Simulation summary

formula  symmetry  system  functional  remark  result
aqueous oxidation of the Si-H bond of Si(OH)-H on an edge of a ten-atom cage cut from silicon and capped with H, as on a (100) face (a cluster model of silicon) by H2O2  -  3 further explicit waters, etchant at 1 mol/L, an alternative to the lowest path found, multistep oxidation  ωB97M-V/SMD//B3LYP-D4  this method missed its lab check; probably too high, as this functional overestimates saddles with a long O-O bond  largest free energy barrier at 25 °C measured from the reactants or any preceding minimum 130.9 kJ/mol
a free-standing (100) film of 6 cation layers cut from antipolar orthorhombic (Pbca) HfO2  -  indexed on a 10.0 × 5.2 × 5.0 Å cell, with 2 × (O added as a peroxide) on each face per 26 Å² cell  r²SCAN+rVV10  not checked against measurements  average metal–oxygen bond distance for O bonded to 4 cations on the side with the higher vacuum level 2.17 Å; mean Bader charge qB of oxygen with 4 cation neighbours at the face where the vacuum level is higher -1.34 e; mean bond length of peroxide O bound to 1 cation (at the face with the higher vacuum level) 1.96 Å; mean Bader charge of peroxide O bound to 1 cation (at the face with the higher vacuum level) -0.59 e; mean bond length of peroxide O bound to 2 cations (at the face with the higher vacuum level) 2.13 Å; mean Bader charge of peroxide O bound to 2 cations (at the face with the higher vacuum level) -0.65 e
SiO2(0001) (α-quartz, 9.7 geminal SiOH/nm²)  -  etch step (*O)2Si(OH)2 + H3PO4(g) → (*O)Si(OH)2(OPO(OH)2) + *OH (H3PO4 breaking the Si-O back bond), 1.44 nm² cell  transition-state theory on rev-vdW-DF2//r²SCAN+rVV10  r2SCAN+rVV10 missed its lab check on barriers  common logarithm of the rate in s⁻¹ per empty site for crossing the barrier from the gas at 1 Torr and 250 °C -10.3; common logarithm of the rate in s⁻¹ per empty site for crossing the barrier from the gas at 1 Torr and 600 °C -6.5; log10 of the rate constant in s⁻¹ for passage from the adsorbed state through the TS at 25 °C -20.1; log10 of the rate constant in s⁻¹ for passage from the adsorbed state through the TS at 250 °C -6.6; log10 of the rate constant in s⁻¹ for passage from the adsorbed state through the TS at 600 °C 0.5
α-Al2O3  -  As-on-Al substitution, charge -3, spin 1/2, about C1 symmetry, nucleus: Al with 6 O at 1.85 to 2.02 Å, 2.67 Å from the atom with the most spin  DFT-HSE06  this charge is never the stable one; the sign means little, as η is near 1  quadrupole coupling constant CQ(²⁷Al) 3.56 MHz; quadrupole asymmetry parameter 0.91
a-ZrO2/a-Al2O3 stack  -  Al atom (bonded to 4 O at 1.77 to 1.82 Å; 4.6 Å into the amorphous Al2O3 from the interface) in a stack  r²SCAN ΔSCF on HSE06 geometries  atoms' shifts narrowly missed their lab check; one small model of the interface; the frozen core made Al's shifts 12% off in test molecules  Al 2p binding energy shift relative to the average inside the amorphous Al2O3 0.27 eV
single gas-phase pair of neutral Pd and Cd atoms  -  lowest electronic state found, relative to the separate atoms  scalar-relativistic ωB97M-V  not checked against measurements  V(r = 2.4 Å) -0.666 eV
Al(acac) adsorbed on Al/Co-terminated CoAl(110)  -  acac: acetylacetonate  RPBE//rev-vdW-DF2  the same calculation in rev-vdW-DF2 missed its lab check  formation energy relative to Al(s), CH4(g), H2O(g) and H2(g) 3.67 eV
diamond-cubic Ge  Fd-3m  interstitial Ni, with the pure elements as reservoirs  r²SCAN with HSE06 band edges  an unsure finite-size correction; a lower state may be missing; not checked against measurements  defect formation energy with EF halfway between the VBM and CBM 1.46 eV; most stable charge state with the Fermi level at midgap 0.00 e
the reaction N(CH3)2* → CH3NCH2* + H* on Mo(321)  -  -  rev-vdW-DF2  this method missed its lab check  ETS − EIS, with the adsorbed reactant as initial state 0.49 eV
sphalerite-type GaN with Zn and Nb occupying 33.3% and 16.7% of the cation sublattice, respectively  -  stress-free, one quasi-random Ga24Zn16Nb8N48 cell  r²SCAN+rVV10  not checked against measurements  total energy relative to the wurtzite structure 31.3 meV per formula unit
a-InGaO (In:Ga = 1:2)  -  O atom (bonded to 3 Ga; 2.12 Å from the defect) at an O vacancy (charge +2; the missing O was bonded to 1 In and 2 Ga; nearest metals In at 1.9 Å, Ga at 2.0 Å, Ga at 2.1 Å, In at 3.3 Å and In at 3.4 Å)  DFT-r2SCAN  not checked against measurements; a learned potential made the glass; includes a lasting rearrangement of the glass; without the cell's charged background, about 0.2 eV higher per unit of positive charge; with the core hole its sign may differ  initial-state O 1s binding energy relative to the average for oxygen in the defect-free film -0.13 eV; initial-state ΔBE(O 1s) vs. the same atom without the defect 0.65 eV
interstitial oxygen in amorphous indium gallium zinc oxide (In:Ga:Zn = 4:1:1)  -  at a site where it rests at charge 0 as a peroxide ion, with O bonded to In at 2.10 Å, In at 2.37 Å, and O bonded to In at 2.23 Å, In at 2.28 Å, Fermi level at the conduction band minimum, against ½O2  DFT-HSE06  a learned potential made the glass; not checked against measurements, and a related check on crystals missed; a single hole may be bound too weakly; one site in one model; a lower form of another sort isn't counted  defect formation energy E^f[X^q] for q = -1 0.22 eV
F-43m 3C-SiC with 1.56% Al occupancy of the C site (7.6×10²⁰ cm⁻³)  -  periodic array of neutral dopants, at the undoped r2SCAN lattice, no spin-orbit coupling  TASK on r²SCAN geometries  not checked against measurements  theoretical doping-induced band gap change between the host-like band edges 0.124 eV
an isolated pair of neutral Li and Re atoms  -  lowest electronic state found, relative to the separate atoms  scalar-relativistic r²SCAN  not checked against measurements  V(r = 0.125 Å) 9390.0 eV; V(r = 0.15 Å) 6688.5 eV; V(r = 0.2 Å) 3692.6 eV; V(r = 0.25 Å) 2241.3 eV; V(r = 0.3 Å) 1464.0 eV; V(r = 0.35 Å) 1001.5 eV
a free-standing (0001) film of 10 cation layers cut from wurtzite (P63mc) AlN  -  2×2 cell, with 3 × (OH⁻ added on the positive face and H⁺ added on the negative face) per 33 Å² cell  LDA on r²SCAN+rVV10 geometries  not checked against measurements  γ_surf (mean of both faces, relative to the crystal and free H2O at 0 K) -0.20 J m-2; total energy minus the energies of bulk wurtzite (B4, P63mc) and isolated H2O at 0 K -20.9 meV per cation; reaction energy ΔE per +/− charge pair deposited on the surfaces of the adsorbate-free slab, with H2O as reactant (negative if downhill) -5.616 eV
H-terminated GaN(0001) apart from the reaction site  -  reaction GaCl(g) + NH2* → NH(GaHCl)* (insertion in a surface bond) at a surface Ga atom, H on three top atoms in four, a neighbouring Ga bears H, 1.05 nm² cell  r²SCAN+rVV10  the surface rearranged as it relaxed  change in activation energy on including ZPE, with the adsorbed state as the initial state -0.19 eV; zero-point vibrational contribution to the energy of the activated complex, relative to the separated reactants -0.14 eV; ZPE correction to the adsorption energy of the unreacted adsorbed state 0.04 eV; change in the product's energy relative to the separated reactants on including ZPE -0.10 eV
the gas-phase dissociative ionization e⁻ + CH2FBr → CHFBr + H⁺ + 2 e⁻  -  -  B2GP-PLYP-D3(BJ)//ωB97X-D3(BJ)  this method's mean absolute error is over its lab check's limit  thermochemical threshold Eth(0 K) 17.71 eV
gaseous ZnCl(hfac)  -  name: chloro(hexafluoroacetylacetonato)zinc  ωB97M-V without VV10//ωB97X-D3(BJ)  not checked against measurements  mean static electronic polarisability 16.3 Å³
AlBr + H → Al + HBr (all species adsorbed on Al-terminated Al3Ta(110))  -  -  harmonic transition-state theory on optB88-vdW//rev-vdW-DF2  the same calculation in rev-vdW-DF2 missed its lab check on barriers; only an estimate, as no saddle converged  log10 of the reverse reaction rate per site in s⁻¹ at unit coverages and 300 °C 12.4
gaseous Mo(C6H6)  -  name: (benzene)molybdenum  ωB97M-V//ωB97X-D3(BJ)  -  cation relaxation energy (E_relaxed − E_neutral geometry) -0.03 eV; anion relaxation energy (E_relaxed − E_neutral geometry) -0.03 eV
first intermediate in the aqueous cleavage of the Si-O bond of Si(OH)2F-OH by H3PO4  -  3 further explicit waters, etchant at 1 mol/L, associative path; at this point: adduct  B3LYP-D4/C-PCM  -  silicon–oxygen separation along the bond to the leaving group 1.683 Å
amorphous InGaZnO4  -  O atom (bonded to 1 In, 1 Ga and 1 Zn; 3.91 Å from the defect) at an O vacancy holding one H (charge -1; as H on metal; the missing O was bonded to 2 In and 1 Ga; nearest metals In at 1.9 Å, In at 2.5 Å, Ga at 3.1 Å, Ga at 3.7 Å and Ga at 3.8 Å)  DFT-r2SCAN  such values missed their lab check; a learned potential made the glass; it may ionize in a larger cell; metals trap two of the electrons, and in HSE06 such forms are almost never as stable as charge +1  NQCC C_Q for ¹⁷O 4.27 MHz; η (EFG) 0.48
Zn(C2H5)* + H* → Zn* + C2H6* on the Ni(111) surface  -  -  RPBE//rev-vdW-DF2  this method puts whole depositions too far uphill  reaction energy for separately adsorbed reactants and products 0.02 eV
intermetallic NiAl  Pm-3m  isolated 1.07 nm thick (111) slab, 13 atomic layers, both faces Al-terminated, with 7.1 Cl atoms/nm² adsorbed in an ordered layer on the top face  DFT-r2SCAN  -  relaxed d_1,2 (top layer = 1) 1.075 Å; relaxed d_2,3 (top layer = 1) 0.489 Å; relaxed d_3,4 (top layer = 1) 0.945 Å
subsurface interstitial F under the Al-terminated γ-TiAl(110) surface  -  indices of the four-atom cell, 1.5 F atoms/nm², most stable site up to 2.15 Å deep  BEEF-vdW on rescaled rev-vdW-DF2 geometries  the same calculation in rev-vdW-DF2 missed its lab check on pure metals  reaction energy for HF(g) → F(absorbed) + ½ H2(g) (negative if exothermic) 0.81 eV; ΔE relative to on-surface F 2.37 eV
diamond (C)  -  substitutional Mg dopant, charge 0, spin 1, about C3v symmetry, nucleus: C with 4 C at 1.54 to 1.56 Å, 2.53 Å from the atom with the most spin, mean of 3 alike  DFT-HSE06  -  ¹³C isotropic hyperfine parameter a_iso 3.32 MHz; dipolar part of the ¹³C hyperfine interaction, (A∥ − A_iso)/2 -0.63 MHz; spin density integrated over the atom's Voronoi cell 0.011 electrons; l = 0 projected spin population in the atom's PAW sphere 0.001 electrons; Np↑ − Np↓ in the atom's PAW sphere 0.008 electrons
WOF4* + Si* → WOF3* + SiF* on Si-terminated tetragonal WSi2(112)  -  -  rev-vdW-DF2  this method puts whole depositions too far uphill; the surface itself rearranges  reaction energy for separately adsorbed reactants and products -1.77 eV
anatase cell of 16 TiO2 units with 1 N and 1 F occupying O positions  -  lowest arrangement found, stress-free, space group Pmm2  DFT-PBEsol  not checked against measurements  min. optical phonon freq. at Γ (48 atoms/cell, no NAC) 69 cm⁻¹; highest zone-centre optical phonon frequency in the 48-atom cell without LO-TO splitting 957 cm⁻¹
the aqueous cleavage of the Si-Si bond of SiH2(OH)-Si(SiH3)(GeH3)2 (a cluster model of SiGe) by water  -  3 further explicit waters, in pure water, direct path with no adduct  LC-ωPBE-D3(BJ)/SMD//B3LYP-D4  this method missed its lab check  ΔG of the reactant complex vs. separated reactants (25 °C) 15.0 kJ/mol; Gibbs energy of the first transition state relative to the separated reactants (Si-O forms, Si-Si breaks and 2 H transfers, 25 °C) 94.4 kJ/mol; free energy at 25 °C of the bond-cleaved intermediate with a new group on the centre, relative to the isolated reactants 75.9 kJ/mol; G_rel of the 2nd TS (H transfer, 25 °C, reference: reactants at infinite separation) 71.2 kJ/mol; ΔGPC relative to isolated reactants (T = 25 °C) -62.0 kJ/mol
the aqueous cleavage of the B-O bond of [B(OH)2F-OSiH3]⁻ (a cluster model of borosilicate glass) by acid hydrolysis with H3O⁺  -  3 further explicit waters, etchant at 1 mol/L, dissociative path  LC-ωPBE-D3(BJ)/SMD//B3LYP-D4  this method missed its lab check  ΔG of the reactant complex vs. separated reactants (25 °C) -5.8 kJ/mol; Gibbs energy of the first transition state relative to the separated reactants (B-O breaks, 25 °C) 32.4 kJ/mol; Gibbs energy of the reaction intermediate referenced to the infinitely separated reactants (after bond scission, with no group in its place, 25 °C) 9.6 kJ/mol; Gibbs free energy of TS2 (B–O bond formation) relative to the separated reactants at 25 °C 32.1 kJ/mol; ΔGPC relative to isolated reactants (T = 25 °C) 7.8 kJ/mol
Si  -  pair made of a substitutional B dopant and a substitutional As dopant, charge 0, atom: Si with 3 Si at 2.36 to 2.37 Å and 1 As at 2.44 Å, 2.4 Å from the defect  PBEsol ΔSCF on r²SCAN geometries  such values missed their lab check; one k-point can split like atoms by about 0.3 eV; the frozen core may make Si's shifts 10 to 20% too large  binding-energy shift of the Si 2p photoemission peak from its position in the defect-free material 0.41 eV
hydrogenated amorphous SiCN with 21 atomic percent hydrogen (simulated as Si46N32C26H28)  -  reaction Si-N + HF → Si-F + H-N of one molecule with one Si-N bond, mean over 2 typical bonds  PBE0-D3(BJ) on r²SCAN+rVV10 geometries  the same calculation in r2SCAN+rVV10 missed its lab check on reaction energies; the glass is a bond-switching model; this glass's gap and easiest reactions may be those of defects; many such bonds gave no path; at some sites the attacked bond doesn't fully break  energy of reaction from the separated gas molecule and glass, negative when energetically favored 0.33 eV